formula & space group & method & result \\
\hline
CsPr(CO3)2 & P-1 & r2SCAN meta-GGA & 11 component of the elastic stiffness tensor in Voigt notation 74.5 GPa; 12 component of the elastic stiffness tensor in Voigt notation 24.0 GPa; 13 component of the elastic stiffness tensor in Voigt notation 37.7 GPa; 22 component of the elastic stiffness tensor in Voigt notation 59.5 GPa; 23 component of the elastic stiffness tensor in Voigt notation 40.8 GPa; 33 component of the elastic stiffness tensor in Voigt notation 87.0 GPa \\
TaW7 & R-3m & r2SCAN meta-GGA & reflectivity at 450 nm 52 %; reflectivity at 550 nm 55 %; reflectivity at 633 nm 57 %; reflectivity at 650 nm 58 % \\
Sr3Rh2Zn4 & C2/m, monoclinic & r2SCAN meta-GGA & avg. Bader vol. (Sr) 20.0 Å3; avg. Bader vol. (Rh) 30.5 Å3; avg. Bader vol. (Zn) 23.2 Å3 \\
SrNiGe & P2_13, cubic & r2SCAN meta-GGA & density of electronic states at εF 0.22 per eV per atom \\
TiTa & P4/nmm & r2SCAN meta-GGA & ħω_p 4.93 eV; Fermi-surface rms average of vF 3.65 ×10⁵ m/s; ρλ 7.95 ×10⁻¹⁶ Ω m²; minimum plasma frequency 4.75 eV; highest plasma frequency ωp in any direction 5.02 eV; ρλ along the most favorable axis 7.66 ×10⁻¹⁶ Ω m² \\
NiPd2Ga8 & C2/m, monoclinic & r2SCAN meta-GGA & ħω_p 5.65 eV; Fermi-surface rms average of vF 8.48 ×10⁵ m/s; ρλ 13.8 ×10⁻¹⁶ Ω m²; minimum plasma frequency 5.27 eV; highest plasma frequency ωp in any direction 6.09 eV; ρλ along the most favorable axis 12.4 ×10⁻¹⁶ Ω m² \\
LaY14Sc & P4/mmm, tetragonal & r2SCAN meta-GGA & magnetic moment per atom 0.01 μ_B/atom \\
RbAg2OsBr8 & P-1 & r2SCAN+rVV10 & density of electronic states at εF 0.33 per eV per atom \\